| Compound | Space group | Case | Method | Remark | Result |
|---|---|---|---|---|---|
| Ti6V3WSi6 | P312 | - | PBE | - | formation energy per atom -0.71 eV atom⁻¹ |
| (010)-oriented ThWB4 surface | Cmmm | film thickness 9.6 Å | r2SCAN | - | surface energy σ 2.33 J/m² |
| In2GaAsSb2 | P3m1 | - | MACE-MPA-0 (machine-learned potential) | - | second-order elastic constant C44 17.32 GPa; Poisson's ratio (Voigt–Reuss–Hill average) 0.308; calculated Vickers hardness (empirical relation) 3.068 GPa |
| (001)-oriented W2MoSi6 surface | Immm | film thickness 9.7 Å | PBE | - | surface energy σ 2.68 J/m² |
| B2S2Te | I41md | As-for-S substitution (As_S), 1-in-12 replacement | PBE | doubtful | ΔE_sub 1.26 eV |
| ordered GaS0.5Se0.5 | - | two-dimensional structure | PBEsol+D3 | doubtful | valence band maximum below the vacuum level 6.09 eV |
| (10-10)-oriented InAlO3 surface | P63/mmc | film thickness 8.5 Å | PBEsol | - | electron affinity 4.37 eV |
| ZrSe2 | P21/c | Nb-for-Zr substitution (Nb_Zr), 6.25% Nb substitution | PBEsol | doubtful: the moment doesn't fit the electron count, so bands are partly filled on this k-mesh | net spin magnetization integrated over the cell 0.750 μB; highest spin moment of any atom 0.385 μB |
| (10-10)-oriented MgTe surface | P63mc | film thickness 12.0 Å | r2SCAN | - | electron affinity 3.41 eV |
| Sn3Si2GeO12 | P2 | - | HSE06@PBE | - | calculated energy gap 4.33 eV |
| (100)-oriented Sn2GeSiO8 surface | Cmm2 | film thickness 9.6 Å | SCAN | - | valence band maximum below the vacuum level 7.33 eV |
| NiSiAs | F-43m | - | PET-OMat-S (machine-learned potential) | without LO-TO splitting | highest Γ-point phonon frequency 227 cm⁻¹ |
| CoNiAl2 | - | (110) film, about 10 Å thick, with Mn for the outermost Al | PBE | - | net magnetization 0.89 μB per atom |
| YAlSi | Cmcm | - | r2SCAN | - | average DOS within approximately ±0.2 eV of the Fermi level 0.256 states/eV per atom |
| CaCdBr4 | C2/m | two-dimensional structure, 2 layers thick | LDA | - | electron affinity 4.52 eV |
| orthorhombic GeS | Pnma | two-dimensional structure, number of layers: 1 | rev-vdW-DF2 | - | cleavage energy 0.52 J/m² |
| ordered Ta0.5Nb0.5N | P-6m2 | - | PET-OMat-S (machine-learned potential) | - | compression modulus 332 GPa |
| KCuMoN2 | P-4m2 | - | PBE | - | volume per atom 16.8 Å³/atom |
| WCo | P-6m2 | - | MACE-MPA-0 (machine-learned potential) | - | formation energy per atom 0.26 eV atom⁻¹ |
| BP | - | sheet | PBE+D4 | - | calculated energy gap 0.89 eV |
| (11-20)-oriented Hg2AsI surface | R3m | film thickness 4.5 Å | PBEsol | - | valence band maximum below the vacuum level 5.64 eV |
| SnGeS2Se2 | Pm | two-dimensional structure, number of layers: 1 | rev-vdW-DF2 | doubtful | valence band maximum below the vacuum level 6.30 eV |
| CsKB6H6 | F-43m | - | revPBE | - | calculated energy gap 4.72 eV |
| BiSbTe3 | P2/m | two-dimensional structure, number of layers: 1 | HSE06 | - | electron affinity 4.17 eV |
| (010)-oriented CaMgF4 surface | Cmmm | film thickness 14.3 Å | HSE06@PBE | - | electron affinity 2.15 eV |
| SnGeSSe | R3m | neutral S monovacancy (V_S), 28-atom supercell, elemental reference states | LDA | doubtful: it includes the strain energy of another functional's geometry | defect formation enthalpy ΔHf 2.45 eV |
| 1T-Li2MnO2 | - | - | HSE03 | - | calculated widest band gap in the vicinity of the Fermi level 3.645 eV; calculated highest occupied to lowest unoccupied eigenvalue gap 3.645 eV; highest spin moment of any atom 4.537 μB |
| InGa3Al2N6 | P3m1 | Mn-for-Al substitution (Mn_Al) (site 2 of 2), 1-in-6 replacement | PBEsol | - | cell parameter a 3.227 angstrom; unit cell dimension c 15.66 angstrom; average distance from the dopant site to its 4 nearest neighbors 1.993 angstrom; per-atom volume change ΔV/V0 0.515 % |
| ordered In1.5Ga0.5O3 | R3 | neutral In monovacancy (V_In) (site 3 of 3), 40-atom supercell | PBE | - | net spin magnetization integrated over the cell 2.997 μB; highest spin moment of any atom 0.432 μB |
| (001)-oriented cubic ZrN surface | - | film thickness 4.6 Å | r2SCAN+SOC | - | surface energy σ 1.58 J/m² |
| NiCuAl2 | P4/mmm | - | PET-OMat-S (machine-learned potential) | - | second-order elastic constant C44 100.3 GPa |
| ordered Ta0.25Nb0.75O2 | Cmmm | - | PBE | - | formation energy per atom -2.55 eV atom⁻¹ |